First-principles data

Fe$_{2}$AsPTe$_{2}$ (space group P-1) by MACE-MPA-0 (machine-learned potential) => transverse speed of sound in a polycrystal 3.109 km/s, elastic Debye temperature 392.6 K
ZnIn3AsTe4 (space group P1) by HSE06 hybrid DFT => transverse speed of sound in a polycrystal 1.817 km/s, elastic Debye temperature 186.9 K
ordered Ba$_{0.25}$Sr$_{0.75}$CaSn (space group Pm) by PET-MAD-S 1.6 (machine-learned potential) => transverse speed of sound in a polycrystal 2.151 km/s, elastic Debye temperature 215.6 K
Ru4NiAu (space group P4/mmm) by DFT (PBEsol) => transverse speed of sound in a polycrystal 3.076 km/s, elastic Debye temperature 428.5 K
Cd$_{3}$InGa$_{2}$P$_{3}$Se$_{3}$ (space group Cm) by PET-OMAD-S (machine-learned potential) => transverse speed of sound in a polycrystal 2.261 km/s, elastic Debye temperature 258.9 K
Al4AsSb3 (space group Pmm2) by DFT (PBEsol) => transverse speed of sound in a polycrystal 2.740 km/s, elastic Debye temperature 300.9 K
InPOTeSe2 (space group P1) by HSE06 hybrid DFT => transverse speed of sound in a polycrystal 1.569 km/s, elastic Debye temperature 168.7 K
AlIn3P3As (space group Pm) by r2SCAN meta-GGA => transverse speed of sound in a polycrystal 2.832 km/s, elastic Debye temperature 321.7 K
Ti$_{3}$V$_{3}$MoW$_{2}$Co$_{3}$ (space group Imm2) by SevenNet-0 (machine-learned potential) => transverse speed of sound in a polycrystal 1.895 km/s, elastic Debye temperature 266.3 K
SnPbTi$_{2}$O$_{6}$ (space group I4mm) by PET-OMAD-S+D3(BJ) (machine-learned potential) (remark: doubtful: it relaxed to a cell whose proportions differ from the given one's by over 8%) => transverse speed of sound in a polycrystal 2.832 km/s, elastic Debye temperature 408.3 K
RbCdSbBr2Cl4 (space group No. 5) by DFT (PBEsol) => transverse speed of sound in a polycrystal 1.148 km/s, elastic Debye temperature 118.8 K
BaAgBiTe$_{3}$ (space group P2$_{1}$/m) by DFT (PBEsol) => transverse speed of sound in a polycrystal 1.584 km/s, elastic Debye temperature 163.2 K
Al$_{6}$PAs$_{4}$Sb (space group P3m1) by DFT (PBEsol) => transverse speed of sound in a polycrystal 3.176 km/s, elastic Debye temperature 368.3 K
WRuCoCu (space group Pmmm) by DFT (PBEsol) => transverse speed of sound in a polycrystal 2.987 km/s, elastic Debye temperature 428.3 K
Ta2AlCo5 (space group C222) by PET-OMat-S (machine-learned potential) => transverse speed of sound in a polycrystal 1.916 km/s, elastic Debye temperature 277.3 K
Ba$_{2}$ZnO$_{3}$ (space group Pnma) by DFT (PBEsol) => transverse speed of sound in a polycrystal 2.451 km/s, elastic Debye temperature 318.6 K